reactant-complex minimum on the gas-phase potential energy surface for the silylation AlCl₃ + SiH₂Cl₂ → Al(SiHCl₂)Cl₂ + HCl, multiplicity = 1; PBE0-D3(BJ)//ωB97X-D3(BJ) (remark: not checked against measurements); enthalpy at 298 K relative to the separated reactants -45.8 kJ/mol
palladium–bismuth neutral-atom pair in isolation, lowest-energy state found, ratio of the interatomic potential to the unscreened nuclear repulsion; scalar-relativistic r²SCAN (remark: not checked against measurements); screening function (0.9 Å apart) 0.00839; screening function (1 Å apart) 0.00592; screening function (1.1 Å apart) 0.00422
*CH₃F → *CH₃ + *F on t-MoSi₂(112) (tetragonal phase, Si-terminated); harmonic transition-state theory on optB88-vdW//rev-vdW-DF2 (remark: the same calculation in rev-vdW-DF2 missed its lab check on barriers; a structure isn't fully relaxed); log10 of the forward rate constant in s⁻¹ (200 °C) 7.7; log10 of the forward rate constant in s⁻¹ (300 °C) 8.5; log10 of the forward rate constant in s⁻¹ (400 °C) 9.0; log10 of the backward rate constant in s⁻¹ (300 °C, per site at unit coverages) -16.7; log10 of the reaction probability per collision from the gas (300 °C) -3.5
anatase TiO₂ co-doped with 1 Nd substituting for Ti and 1 interstitial H per 8 formula units, most stable of the configurations tested, unstressed, P1 space group; r²SCAN+rVV10 (remark: not checked against measurements); effective coordination number of Nd 5.7; largest displacement of Nd from its ideal site 0.14 Å; largest displacement of O from its ideal site 0.93 Å; mean bond length of H 0.976 Å; shortest bond of H 0.976 Å; effective coordination number of H 1
surface reaction TaCl₂* + H* → TaCl* + HCl* on the Al-terminated Al₃Ta(110) surface; rev-vdW-DF2 (remark: this method missed its lab check; only an estimate, as no saddle converged); activation barrier from the separately adsorbed reactants 1.96 eV
m-HfO₂, Si(Hf)–Si(Hf) complex, charge 0, C1 symmetry, local vibrational mode: the 2nd highest of 2, mainly a stretch of O-Si; DFT (r2SCAN) (remark: may lie within the host's longitudinal optical band); share of the mode's kinetic energy (on an O 1.66 Å from the defect's Si) 0.51; share of the mode's kinetic energy (on the defect's Si with the shorter distance to its nearest O) 0.29; share of the mode's kinetic energy (on an O 1.67 Å from the defect's Si) 0.03; share of the mode's kinetic energy (on an O 1.71 Å from the defect's Si) 0.03
RhSi [Pnma], Nᵢ defect, in equilibrium with NH₃ and H₂ at 1 bar each, compound phases excluded; DFT (r2SCAN) (remark: not checked against measurements); log10 of the solubility in N atoms per host atom (100 °C) -36.1; log10 of the solubility in N atoms per host atom (400 °C) -19.7; log10 of the solubility in N atoms per host atom (800 °C) -11.9
gas-phase ion-pair formation e⁻ + SeCl(OMe) → Se(OMe)⁺ + Cl⁻ + e⁻; PBE0-D3(BJ)//ωB97X-D3(BJ) (remark: not checked against measurements); thermochemical threshold energy at 0 K 7.86 eV
gas-phase reaction CF → C + F; ωB97M-V//PBE0-D3(BJ); bond dissociation enthalpy at 298 K 556.7 kJ/mol; Gibbs energy of reaction at 298 K and 1 bar 526 kJ/mol; Gibbs energy of reaction at 500 K and 1 bar 504 kJ/mol; Gibbs energy of reaction at 700 K and 1 bar 482 kJ/mol
film of HfO₂ on SiO₂-covered Si(001), interstitial H (charge -1; 7.4 Å into the Si from the Si/SiO2 interface at the channel's lower face; nearest its centre are H at 0.0 Å, Si at 1.7 Å and Si at 2.4 Å) in a stack; PBEsol on HSE06 geometries (remark: atoms' shifts narrowly missed their lab check; one small model of the interface); initial-state Si 2p binding-energy shift caused by the defect (one atom 1.7 Å from the defect's centre) -0.40 eV; initial-state Si 2p binding-energy shift caused by the defect (one atom 2.4 Å from the defect's centre) -0.31 eV; initial-state Si 2p binding-energy shift caused by the defect (mean over 2 atoms 2.5 Å from the defect's centre) -0.28 eV; initial-state Si 2p binding-energy shift caused by the defect (one atom 2.6 Å from the defect's centre) -0.40 eV; initial-state Si 2p binding-energy shift caused by the defect (mean over 2 atoms 2.7 Å from the defect's centre) -0.34 eV; initial-state Si 2p binding-energy shift caused by the defect (one atom 2.8 Å from the defect's centre) -0.22 eV
(111) SrF₂, reaction SrH* + F* + H2(g) → SrH2* + HF(g) at a top Sr atom (originally bonded to 7 F), lateral cell area of 1.29 nm²; r²SCAN+rVV10 (remark: not checked against measurements); reaction energy of the ligand's uptake 2.53 eV
Sc-doped wurtzite AlN with Sc on 41.7% of cation sites, confined to alternate (0001) planes, zero stress, Al₂₈Sc₂₀N₄₈ supercell, homogeneous polarization switching via the layered hexagonal phase; r²SCAN+rVV10; spontaneous polarization (half the charge switched along c) 111.2 μC/cm²; mean travel of the anions relative to the cations 1.122 Å; effective charge of an anion over its travel -2.95 e
amorphous SiO2 with 4.1 OH per nm², reaction OH* + Hhfac → hfac* + H2O (Hhfac = hexafluoroacetylacetone (enol)), 1.45 nm² cell, gas at 10 Pa; transition-state theory on r²SCAN+rVV10 (remark: this method missed its lab check on sticking probabilities; one patch of a glass that a learned potential made; the slab has a lower form); Arrhenius activation energy of the reaction from the adsorbed state (250 °C) 1.05 eV; log10 of the prefactor of the reaction from the adsorbed state in s⁻¹ (250 °C) 10.7; log10 of the rate constant of the reaction from the adsorbed state in s⁻¹ (250 °C) 0.6; log10 of the reverse rate constant in s⁻¹ (250 °C) 4.8; log10 of the reaction probability per collision (250 °C) -9.9
reaction Ni(tmeda)Cl* → NiCl* + tmeda* on Al/Ni-terminated NiAl(110), tmeda: tetramethylethylenediamine; rev-vdW-DF2 (remark: this method missed its lab check); activation barrier from the adsorbed reactant 0.62 eV
gas-phase dissociative electron attachment e⁻ + AcOnBu → CH3C(O)OCH2⁻ + nPr, parent molecule: butyl acetate; PBE0-D3(BJ)//ωB97X-D3(BJ) (remark: not checked against measurements); thermochemical threshold energy at 0 K 3.21 eV
4H-SiC, Ag(Si) defect, 4H, Si(h) site, neutral charge state, 3 unpaired electrons, defect concentration 1×10²⁰ cm⁻³; r²SCAN + T-matrix and Boltzmann transport (remark: this method missed its lab check; leaves out scattering by the defect's spin or reorientation); mean phonon-defect scattering rate from the force-constant change alone (2 THz) 0.21 ns⁻¹; mean phonon-defect scattering rate from the force-constant change alone (3 THz) 1.2 ns⁻¹; mean phonon-defect scattering rate from the force-constant change alone (4 THz) 4.7 ns⁻¹; mean phonon-defect scattering rate from the force-constant change alone (6 THz) 90 ns⁻¹; mean phonon-defect scattering rate from the force-constant change alone (8 THz) 130 ns⁻¹; mean phonon-defect scattering rate from the force-constant change alone (12 THz) 88 ns⁻¹
amorphous TiO₂ film surface with an areal OH density of 4.1/nm², reaction Hacac → acac* + H* (by O-H scission; Hacac = acetylacetone (enol)), lateral cell area: 1.46 nm²; r²SCAN+rVV10 (remark: not checked against measurements; one patch of a glass that a learned potential made); reaction energy (from the separated reactants to the adsorbed products) -1.39 eV
cubic Y₂O₃ [Ia-3], W(Y) defect, 8a site, 6-fold coordinated by O, average neighbour distance 2.28 Å, with elemental reservoirs; hybrid DFT (HSE06) (remark: a hybrid suits this metal reservoir poorly; not checked against measurements); formation energy with Fermi level at valence band top (charge -1) 12.46 eV
gaseous CoH(CO)2, name: dicarbonylhydridocobalt; ωB97M-V without VV10//ωB97X-D3(BJ); dipole moment 2.50 D
wurtzite-structure AlN containing 12.5 at.% magnesium and 12.5 at.% zirconium relative to total cations, zero external stress, random alloy modelled by one Al₃₆Mg₆Zr₆N₄₈ SQS; DFT (PBEsol); static permittivity perpendicular to c (at fixed strain) 9.58; static permittivity along c (at fixed strain) 13.79
gaseous Ti(OEt)3⁺, singlet, cation of: triethoxotitanium; ωB97X-D3(BJ); Hirshfeld charge on the Ti atom 0.93 e; Hirshfeld charge on each ethoxo ligand 0.02 e
amorphous Al2O3 on amorphous In3GaZn2O8, Ga atom (bonded to 4 O at 1.81 to 1.90 Å; 0.4 Å into the amorphous In3GaZn2O8 from the interface) in a stack; r²SCAN ΔSCF on HSE06 geometries (remark: atoms' shifts narrowly missed their lab check; one small model of the interface); core-level Ga 2p binding-energy shift (relative to the mean line inside the amorphous In3GaZn2O8) -0.04 eV
Mo₂N [I4₁/amd], Taᵢ defect; PBEsol on r²SCAN geometries (remark: not checked against measurements; the host's order may not be its lowest; the perfect host can distort, which makes this less sure; the whole cell distorts, so it may depend on the cell's size; a lower, rearranged form of the interstitial may be missing; it pushes an atom of Mo off its site); solution energy (against bulk Ta) 6.10 eV
reaction MoO2(acac)* → MoO(acac)* + O* on Mo(110), acac: acetylacetonate; harmonic transition-state theory on rev-vdW-DF2 (remark: this method missed its lab check on barriers; the barrier may be too low, as DFT didn't follow the whole path); log10 of the forward rate constant in s⁻¹ (200 °C) 10.4; log10 of the forward rate constant in s⁻¹ (300 °C) 10.9; log10 of the forward rate constant in s⁻¹ (400 °C) 11.3; log10 of the backward rate constant in s⁻¹ (300 °C, per site at unit coverages) 2.6